{"compound": "amorphous Al₂O₃ bearing 7.2 OH groups per square nanometer", "system": "intact adsorbed XeF2, areal coverage of 0.90 per square nanometer", "method": "r2SCAN on r2SCAN+rVV10 geometries", "remark": "one small patch, and a learned potential made the glass; the surface is metastable, as it has a lower form; at best metastable, as a reacted form is lower", "shift of the vacuum level by the adsorbate (relative to the adsorbate-free surface) [eV]": -0.38}
{"compound": "clean (1̄11) face of ZrO₂ in the monoclinic phase", "system": "reacted SiH4 (split into SiH3 (on O) and H (on Zr)), areal coverage of 0.75 per square nanometer", "method": "r2SCAN on r2SCAN+rVV10 geometries", "remark": "other products may be lower", "shift of the vacuum level by the adsorbate (relative to the adsorbate-free surface) [eV]": 0.33}
{"compound": "dehydrated amorphous SiO₂ with strained, exposed Si sites and 1.4 free OH/nm²", "system": "intact adsorbed BuSH, areal coverage of 0.69 per square nanometer", "method": "r2SCAN on r2SCAN+rVV10 geometries", "remark": "one small patch, and a learned potential made the glass; the surface is metastable, as it has a lower form", "shift of the vacuum level by the adsorbate (relative to the adsorbate-free surface) [eV]": -0.76}
{"compound": "AlN(0001) with its top Al layer fully capped by OH and H₂O in a 3:1 ratio", "system": "intact adsorbed HfCl4, areal coverage of 1.00 per square nanometer", "method": "r2SCAN on r2SCAN+rVV10 geometries", "remark": "the slab has an unscreened polarization field; the surface is metastable, as it has a lower form; at best metastable, as a reacted form is lower; a bond of the surface opens", "shift of the vacuum level by the adsorbate (relative to the adsorbate-free surface) [eV]": 1.95}
{"compound": "(1̄11)-oriented monoclinic HfO₂ after surface hydroxylation (2.3 × 10¹⁴ terminal and 2.3 × 10¹⁴ bridging OH groups/cm²)", "system": "adsorbed product of the step O-H* + SiMe3Cl → O-SiMe3* + HCl, areal coverage of 0.76 per square nanometer", "method": "r2SCAN on r2SCAN+rVV10 geometries", "remark": "the product may have lower forms", "shift of the vacuum level by the adsorbate (relative to the adsorbate-free surface) [eV]": -0.13}
{"compound": "Si(100)-(2×1):F with F–Si–Si–F dimers", "system": "reacted acetic acid (inserted into a surface Si-Si bond), areal coverage of 0.85 per square nanometer", "method": "r2SCAN on r2SCAN+rVV10 geometries", "remark": "other products may be lower", "shift of the vacuum level by the adsorbate (relative to the adsorbate-free surface) [eV]": -0.91}
{"compound": "H-terminated Si₀.₅Ge₀.₅(100)-(2×1) (one H per dimer atom)", "system": "reacted SiF2 (inserted into a surface Ge-Si bond), areal coverage of 0.82 per square nanometer", "method": "r2SCAN on r2SCAN+rVV10 geometries", "remark": "one random arrangement of the alloy; other products may be lower", "shift of the vacuum level by the adsorbate (relative to the adsorbate-free surface) [eV]": 0.34}
{"compound": "β-Si₃N₄(0001) surface with 6.0 NH₂ and 6.0 NH groups per nm²", "system": "adsorbed product of the step N-H* + SiH2(NEt2)2 → N-SiH2(NEt2)* + HNEt2, areal coverage of 0.67 per square nanometer", "method": "r2SCAN on r2SCAN+rVV10 geometries", "remark": "the product may have lower forms", "shift of the vacuum level by the adsorbate (relative to the adsorbate-free surface) [eV]": 0.12}
{"compound": "amorphous InGaZnO₄ bearing 6.9 OH groups per square nanometer", "system": "adsorbed product of the step O-TaCl4* + H2O → O-TaCl3(OH)* + HCl (earlier: TaCl5 binds at O-H and loses Cl as HCl), areal coverage of 0.86 per square nanometer", "method": "r2SCAN on r2SCAN+rVV10 geometries", "remark": "one small patch, and a learned potential made the glass; the surface is metastable, as it has a lower form; the product may have lower forms", "shift of the vacuum level by the adsorbate (relative to the adsorbate-free surface) [eV]": 0.21}
{"compound": "OH-terminated bixbyite In₂O₃(111) with a bridging OH density of 3.4 nm⁻²", "system": "adsorbed product of the step OH* + aniline → NHPh* + H2O, areal coverage of 0.56 per square nanometer", "method": "r2SCAN on r2SCAN+rVV10 geometries", "remark": "the product may have lower forms", "shift of the vacuum level by the adsorbate (relative to the adsorbate-free surface) [eV]": 0.17}